At the PBEsol on rescaled r2SCAN geometries level, an unsupported (010) film with a thickness of 4.28 nm, made of titanium disilicide in No. 63 (31 atomic planes, both surfaces ending in Si 1.99 Å above the adjacent Ti plane as cut) (remark: not checked against measurements) shows an energy per atom relative to the bulk crystal at 0 K (excess atoms referenced to diamond-structure Si) of 0.070 eV per atom and an E_excess/A_nominal at 0 K (surplus atoms vs. diamond Si) of 1.72 J/m^2.
At the RPBE on rescaled r2SCAN geometries level, an unsupported (112) film with a thickness of 1.41 nm, made of Al₃Hf in No. 139 (D022-type, 6 atomic planes) (remark: not checked against measurements) shows an energy ΔE above the bulk crystalline phase (T = 0 K) of 0.216 eV per atom and an effective surface energy γ_eff at 0 K (excess energy per nominal area) of 1.40 J/m^2.
At the RPBE on rescaled r2SCAN geometries level, an unsupported (112) film with a thickness of 0.91 nm, made of titanium trialuminide in No. 139 (D022-type, 4 atomic planes) (remark: not checked against measurements) shows an energy ΔE above the bulk crystalline phase (T = 0 K) of 0.301 eV per atom and an effective surface energy γ_eff at 0 K (excess energy per nominal area) of 1.37 J/m^2.
According to RPBE on rescaled r2SCAN geometries, an unsupported (100) film with a thickness of 0.68 nm, made of hafnium nitride in No. 225 (3-atomic-layer-thick film) (remark: not checked against measurements) has an energy ΔE above the bulk crystalline phase (T = 0 K) of 0.269 eV per atom and an effective surface energy γ_eff at 0 K (excess energy per nominal area) of 1.25 J/m^2.
At the r2SCAN level, an unsupported (11-20) film with a thickness of 0.84 nm, made of Pd₂Al₃ in No. 164 (4-atomic-layer-thick film) (remark: not checked against measurements) shows an energy ΔE above the bulk crystalline phase (T = 0 K) of 0.351 eV per atom and an effective surface energy γ_eff at 0 K (excess energy per nominal area) of 1.49 J/m^2.
At the r2SCAN level, a free-standing 3.09 nm thick (100) film of OsSi in Pm-3m (21 atomic layers, both faces Si-terminated) (remark: not checked against measurements; magnetic here, unlike the bulk, perhaps spuriously) shows an energy per atom relative to the bulk crystal at 0 K (excess atoms referenced to diamond-structure Si) of 0.119 eV per atom and an E_excess/A_nominal at 0 K (surplus atoms vs. diamond Si) of 2.31 J/m^2.
According to PBEsol on rescaled r2SCAN geometries, a freestanding NW (wire axis ∥ [100], D = 0.75 nm) of Os₂Al₃ in No. 139 (10 atoms per unit cell, composition Al₆Os₄) (remark: not checked against measurements) has an energy ΔE above the bulk crystalline phase (T = 0 K) of 1.184 eV per atom and an effective surface energy γ_eff at 0 K (excess energy per nominal area) of 2.60 J/m^2.
According to r2SCAN, an unsupported (110) film with a thickness of 1.16 nm, made of ditantalum silicide in No. 140 (11 atomic planes, both surfaces ending in Ta 0.75 Å above the adjacent Si plane as cut) (remark: not checked against measurements) has an energy per atom relative to the bulk crystal at 0 K (excess atoms referenced to diamond-structure Si) of 0.359 eV per atom and an E_excess/A_nominal at 0 K (surplus atoms vs. diamond Si) of 2.09 J/m^2.
At the RPBE on rescaled r2SCAN geometries level, an unsupported (110) film with a thickness of 0.83 nm, made of platinum dialuminide in No. 225 (4-atomic-layer-thick film) (remark: not checked against measurements) shows an energy ΔE above the bulk crystalline phase (T = 0 K) of 0.315 eV per atom and an effective surface energy γ_eff at 0 K (excess energy per nominal area) of 1.20 J/m^2.
According to PBEsol, an unsupported (11-20) film with a thickness of 1.1 nm, made of cobalt in No. 194 (9-atomic-layer-thick film) (remark: not checked against measurements) has an energy ΔE above the bulk crystalline phase (T = 0 K) of 0.344 eV per atom and an effective surface energy γ_eff at 0 K (excess energy per nominal area) of 2.94 J/m^2.
According to PBEsol on rescaled r2SCAN geometries, an unsupported (100) film with a thickness of 3.08 nm, made of tantalum nitride in No. 225 (14-atomic-layer-thick film) (remark: not checked against measurements; partly reconstructed from the ideal cut) has an energy ΔE above the bulk crystalline phase (T = 0 K) of 0.016 eV per atom and an effective surface energy γ_eff at 0 K (excess energy per nominal area) of 0.38 J/m^2.
According to r2SCAN, an unsupported (10-10) film with a thickness of 1.2 nm, made of tantalum disilicide in No. 180 (17 atomic layers, symmetric Si termination, as-cut d_12 = 0.66 Å to the subsurface Si layer) (remark: not checked against measurements) has an energy per atom relative to the bulk crystal at 0 K (excess atoms referenced to diamond-structure Si) of 0.313 eV per atom and an E_excess/A_nominal at 0 K (surplus atoms vs. diamond Si) of 2.08 J/m^2.
At the RPBE on rescaled r2SCAN geometries level, an unsupported (110) film with a thickness of 0.84 nm, made of zirconium disilicide in No. 63 (14 atomic layers, symmetric Si termination, as-cut d_12 = 0.37 Å to the subsurface Si layer) (remark: not checked against measurements) shows an energy per atom relative to the bulk crystal at 0 K (excess atoms referenced to diamond-structure Si) of 0.374 eV per atom and an E_excess/A_nominal at 0 K (surplus atoms vs. diamond Si) of 1.48 J/m^2.
At the RPBE on rescaled r2SCAN geometries level, a freestanding NW (wire axis ∥ [10-10], D = 1.49 nm) of tungsten carbide in No. 187 (84 atoms per unit cell, composition W₄₂C₄₂) (remark: not checked against measurements) shows an energy ΔE above the bulk crystalline phase (T = 0 K) of 0.694 eV per atom and an effective surface energy γ_eff at 0 K (excess energy per nominal area) of 3.90 J/m^2.
According to PBEsol on rescaled r2SCAN geometries, an unsupported (101) film with a thickness of 0.44 nm, made of zirconium trialuminide in No. 139 (D0₂₃ structure, symmetric Al-terminated slab of 9 layers, cut 0.49 Å above the next Al atomic plane) (remark: not checked against measurements; the relaxation wasn't fully converged) has an E − E_bulk per atom (0 K, μ of excess atoms set to that of metallic Al) of 0.912 eV per atom and a nominal-area surface energy γ (0 K, excess atoms at the chemical potential of bulk Al metal) of 1.87 J/m^2.
At the PBEsol on rescaled r2SCAN geometries level, an unsupported (0001) film with a thickness of 4.02 nm, made of rhenium in No. 194 (18-atomic-layer-thick film) (remark: not checked against measurements) shows an energy ΔE above the bulk crystalline phase (T = 0 K) of 0.135 eV per atom and an effective surface energy γ_eff at 0 K (excess energy per nominal area) of 2.98 J/m^2.
At the RPBE on rescaled r2SCAN geometries level, a freestanding NW (wire axis ∥ [100], D = 1.7 nm) of tantalum phosphide in No. 109 (48 atoms per unit cell, composition Ta₂₄P₂₄) (remark: not checked against measurements) shows an energy ΔE above the bulk crystalline phase (T = 0 K) of 0.498 eV per atom and an effective surface energy γ_eff at 0 K (excess energy per nominal area) of 2.13 J/m^2.
According to RPBE on rescaled r2SCAN geometries, a free-standing 0.57 nm diameter [111] nanowire of OsAl in Pm-3m (10 atoms per repeat, as Al5Os5) (remark: not checked against measurements; partly reconstructed from the ideal cut) has an energy ΔE above the bulk crystalline phase (T = 0 K) of 1.409 eV per atom and an effective surface energy γ_eff at 0 K (excess energy per nominal area) of 2.35 J/m^2.
At the r2SCAN level, a free-standing 1.09 nm thick (111) film of Al2Sc in Fd-3m (9 atomic layers, both faces Al-terminated and cut 1.64 Å above the next Sc layer) (remark: not checked against measurements) shows an E − E_bulk per atom (0 K, μ of excess atoms set to that of metallic Al) of 0.199 eV per atom and a nominal-area surface energy γ (0 K, excess atoms at the chemical potential of bulk Al metal) of 0.97 J/m^2.
According to r2SCAN, an unsupported (10-10) film with a thickness of 1.27 nm, made of titanium in No. 194 (10 atomic layers thick, outermost Ti layer on each side 0.85 Å from the subsurface layer before relaxation) (remark: not checked against measurements; magnetic here, unlike the bulk, perhaps spuriously) has an energy ΔE above the bulk crystalline phase (T = 0 K) of 0.362 eV per atom and an effective surface energy γ_eff at 0 K (excess energy per nominal area) of 2.13 J/m^2.
According to RPBE on rescaled r2SCAN geometries, a free-standing 1.01 nm thick (110) film of Nb3Al in Pm-3n (11 atomic layers, both faces Nb-terminated and cut 0.92 Å above the next Al layer) (remark: not checked against measurements) has an E − E_bulk per atom (0 K, μ of excess atoms set to that of metallic Al) of 0.383 eV per atom and a nominal-area surface energy γ (0 K, excess atoms at the chemical potential of bulk Al metal) of 1.74 J/m^2.
At the PBEsol on rescaled r2SCAN geometries level, an unsupported (110) film with a thickness of 1.74 nm, made of tantalum carbide in No. 225 (11-atomic-layer-thick film) (remark: not checked against measurements) shows an energy ΔE above the bulk crystalline phase (T = 0 K) of 0.285 eV per atom and an effective surface energy γ_eff at 0 K (excess energy per nominal area) of 3.60 J/m^2.
According to PBEsol on rescaled r2SCAN geometries, an unsupported (11-20) film with a thickness of 0.8 nm, made of Ni₂Al₃ in No. 164 (4-atomic-layer-thick film) (remark: not checked against measurements) has an energy ΔE above the bulk crystalline phase (T = 0 K) of 0.394 eV per atom and an effective surface energy γ_eff at 0 K (excess energy per nominal area) of 1.87 J/m^2.
At the RPBE on rescaled r2SCAN geometries level, a freestanding NW (wire axis ∥ [110], D = 1.49 nm) of purple plague in No. 225 (41 atoms per unit cell, composition Al₂₇Au₁₄) (remark: not checked against measurements; partly reconstructed from the ideal cut) shows an E − E_bulk per atom (0 K, μ of excess atoms set to that of metallic Au) of 0.308 eV per atom and a nominal-area surface energy γ (0 K, excess atoms at the chemical potential of bulk Au metal) of 0.99 J/m^2.